Calculated properties

fluorine substituting for oxygen in amorphous indium gallium zinc oxide (In:Ga:Zn = 2:1:3), O site, original bond lengths 1.89 Å (Zn), 2.05 Å (In), 2.12 Å (In), Fermi energy at the CBM, relative to ½F2 and ½O2 / HSE (remark: a learned potential made the glass; not checked against measurements; one site in one model) / formation energy in charge state +1 -1.68 eV
bare Ru(0001) surface, reaction CoCp(CO)2 → CoCp(CO)2* (between the inhibitors; CoCp(CO)2 = dicarbonyl(cyclopentadienyl)cobalt) at a full inhibitor layer of bis(dimethylamino)dimethylsilane (bound by SiMe2(NMe2)2 → SiC6H17N2* + ½ H2; 1.9 per nm²), 1.57 nm² supercell / rev-vdW-DF2//r2SCAN+rVV10 (remark: not checked against measurements; the inhibitors move aside, over an unknown barrier; the top may be a constrained point on the way into the layer) / energy of the transition state with respect to the separated reactants -0.10 eV / transition-state energy relative to the adsorbed state 0.36 eV
an isolated pair of neutral C and Ag atoms, lowest electronic state found / scalar-relativistic r2SCAN / energy of the next electron configuration found above the lowest at 1 Å separation 0.01 eV / energy of the next electron configuration found above the lowest at 1.1 Å separation 0.13 eV / energy of the next electron configuration found above the lowest at 1.2 Å separation 0.21 eV / energy of the next electron configuration found above the lowest at 1.3 Å separation 0.25 eV / energy of the next electron configuration found above the lowest at 1.4 Å separation 0.25 eV / energy of the next electron configuration found above the lowest at 1.5 Å separation 0.25 eV
gas-phase dissociative ionization e⁻ + SiH2Et → SiH2 + C2H5⁺ + 2 e⁻ / ωB97M-V//ωB97X-D3(BJ) (remark: not checked against measurements) / thermochemical onset at 0 K 10.47 eV
2H-molybdenum disulfide, Sb-on-S substitution (Sb_S) / HSE / nearest-neighbour Sb–Mo distance, charge state -1 2.69 angstrom / off-center displacement of Sb (charge state -1) 0.35 angstrom
beta-Ga2O3 (C2/m), interstitial N, net spin 1 μB at charge 0 and 0 μB at charge -1, in a metastable form at charge -1 / HSE06 + one-dimensional multiphonon theory (remark: such values missed their lab check badly, and real capture can be far faster) / σn(T = 300 K) for direct multiphonon capture of an electron at a defect of charge 0 1.4e-18 cm² / σn(T = 150 K) for direct multiphonon capture of an electron at a defect of charge 0 6.4e-20 cm² / σn(T = 450 K) for direct multiphonon capture of an electron at a defect of charge 0 5.6e-18 cm² / Cn (300 K, direct multiphonon capture, defect charge q = 0 before capture) 3.1e-11 cm³/s / activation energy of the electron capture cross-section near 300 K, charge state 0 0.10 eV
Ag at the Σ9 (114)[1-10] symmetric tilt grain boundary in bcc Mo, most stable site, one solute atom per 0.84 nm² / r²SCAN / minimum Ag-Mo distance from the solute 2.78 angstrom / net atomic charge of the Ag solute (Bader) -0.34 e / V_Vor(Ag solute) 19.9 Å³
HfO2, tetragonal, S.G. P42/nmc, 3.12% of cation sites occupied by Ce, fully relaxed, single Hf31CeO64 SQS / r²SCAN (remark: not checked against measurements) / theoretical energy gap (counting any defect levels) 2.73 eV
low-density amorphous InGaZnO4 (5.53 g/cm³), Zn atom (neighbours O at 1.84, 1.95, 2.06 and 2.15 Å; nearest metal Zn at 2.70 Å), non-defective cell, melt-quench realization 3 / r²SCAN (remark: not checked against measurements; a learned potential made the glass) / Zn 1s binding energy shift without final-state effects, relative to the Zn average in the defect-free film 0.26 eV
amorphous Al2O3 with no terminating surface groups, reaction HfCl4 → HfCl3* + Cl* at a full inhibitor layer of (dimethylamino)trimethylsilane (bound by SiMe3(NMe2) → SiC4H12N* + CH3*; 0.9 per nm²), 1.11 nm² supercell / r2SCAN+rVV10 (remark: not checked against measurements; an unconfirmed saddle; one patch of a glass that a learned potential made) / energy of the transition state with respect to the separated reactants -1.58 eV / transition-state energy relative to the adsorbed state 0.85 eV / change in transition-state energy on inhibition, inhibited minus uninhibited, most favourable site on each surface 1.03 eV
monoclinic hafnium oxide, vacancy–La defect pair (Vac_O–La_Hf), charge +1, on the O site with 3 Hf at 2.04 to 2.14 Å, atom: O with 2 Hf at 1.99 to 2.09 Å and 1 La at 2.21 Å, 2.2 Å from the defect / r2SCAN ΔSCF (remark: such values missed their lab check) / O 1s binding energy shift with respect to the corresponding site in the pristine bulk -0.19 eV / O 1s core-level binding energy shift relative to the average over O sites in the perfect crystal -0.43 eV / initial-state component of the oxygen 1s XPS chemical shift, referenced to the same crystallographic site in the defect-free host -0.18 eV / final-state term of the O 1s CLS (referenced to the equivalent site in the defect-free bulk) -0.01 eV
aqueous-phase ligand substitution ([SbCl2(OH)2]⁻ + Cl⁻ + H⁺ ⇄ [SbCl3(OH)]⁻ + H2O) / LC-ωPBE-D3(BJ)/SMD//B3LYP-D4 with no outer waters and a literature proton hydration energy (remark: not checked against measurements, and ωB97M-V/SMD's mean absolute error on binding constants is 8.1 log units) / log K at 25 °C 9.1